According to MACE-MPA-0 (machine-learned potential), TiMo2Cr (P4/mmm) has a bulk modulus K of 235 GPa.
At the DFT-PBEsol level, OsRuFe2P8 (C2/m) shows a bulk modulus K of 206 GPa.
At the PET-MAD-S 1.6 (machine-learned potential) level, SrLaCuGa (F-43m) shows a bulk modulus K of 43 GPa.
According to HSE03, ordered Hf₀.₅Ti₀.₅PtW (Imm2, orthorhombic) has a bulk modulus K of 225 GPa.
According to DFT-PBEsol, LuSc2In2N5 (Imm2) has a bulk modulus K of 193 GPa.
At the HSE06+D3(BJ) level, AgAuS₂ (C2/m, monoclinic) shows a bulk modulus K of 46 GPa.
At the vdW-DF-cx level, NaNbS₃ (R-3, rhombohedral) shows a bulk modulus K of 35 GPa.
According to DFT-PBEsol, RbLiSe (P4/nmm) has a bulk modulus K of 24 GPa.
At the DFT-HSE06 level, Zr₂AgAs₄ (P-4m2, tetragonal) shows a bulk modulus K of 99 GPa.
According to DFT-PBEsol, NbMo2 (Fmmm) has a bulk modulus K of 248 GPa.
At the PET-OMAD-S (machine-learned potential) level, Hf₂W₃VC₆ (P3m1, trigonal) shows a bulk modulus K of 289 GPa.
At the DFT-PBEsol level, FeGaSi (F-43m) shows a bulk modulus K of 156 GPa.
At the DFT-PBEsol level, Cd₂Al₂O₅ (R3m, rhombohedral) shows a bulk modulus K of 154 GPa.
At the DFT-HSE06 level, CaLaZnNbO₆ (P1, triclinic) shows a bulk modulus K of 151 GPa.
At the SevenNet-0 (machine-learned potential) level, HfSiC₂ (R3m, rhombohedral) (remark: doubtful: the cell is unstable against strain in DFT) shows a bulk modulus K of 185 GPa.
According to SevenNet-l3i5 (machine-learned potential), V4SnTe8 (F-43m) has a bulk modulus K of 34 GPa.
At the WC level, Sr₂TeCl₂ (P-3m1, trigonal) shows a bulk modulus K of 37 GPa.
According to DFT-r2SCAN, AgCo2Al3 (P4/mmm) has a bulk modulus K of 151 GPa.
According to DFT-PBEsol, ordered Cs₂MgSn₀.₅Si₀.₅ (Amm2, orthorhombic) has a bulk modulus K of 12 GPa.
At the BEEF-vdW level, NbPt₃ (P4/mmm, tetragonal) shows a bulk modulus K of 209 GPa.
At the DFT-HSE06 level, Ta₂RhAl₃ (P6₃/mmc, hexagonal) shows a bulk modulus K of 191 GPa.
At the MACE-MPA-0 (machine-learned potential) level, HfAgSn (P6₃mc, hexagonal) shows a bulk modulus K of 97 GPa.
According to MACE-MPA-0 (machine-learned potential), lutetium hafnate (C2/m, monoclinic) has a bulk modulus K of 122 GPa.
At the DFT-PBEsol level, TiAuZnSi (Pmmm, orthorhombic) shows a bulk modulus K of 145 GPa.
At the PET-OMAD-S (machine-learned potential) level, K6Au2Se3S (R3) shows a bulk modulus K of 19 GPa.
According to PET-MAD-S 1.6 (machine-learned potential), Ge5SSe4 (C2/m) has a bulk modulus K of 58 GPa.
At the PET-MAD-S 1.6 (machine-learned potential) level, LiZrRhPb (F-43m, cubic) shows a bulk modulus K of 112 GPa.
According to DFT-PBEsol, GaAl2Sb3 (Imm2) has a bulk modulus K of 53 GPa.
According to PET-MAD-S 1.6 (machine-learned potential), TaCu₅ (P4/mmm, tetragonal) (remark: doubtful: it relaxed to a cell whose proportions differ from the given one's by over 8%) has a bulk modulus K of 152 GPa.
According to PET-OMat-S (machine-learned potential), BaNiAs (P-6m2, hexagonal) has a bulk modulus K of 59 GPa.
According to DFT (LDA), RuCuAl₂ (Fm-3m, cubic) has a bulk modulus K of 186 GPa.
At the PET-OMAD-S (machine-learned potential) level, 3R beta-CuCNS (R3m) shows a bulk modulus K of 54 GPa.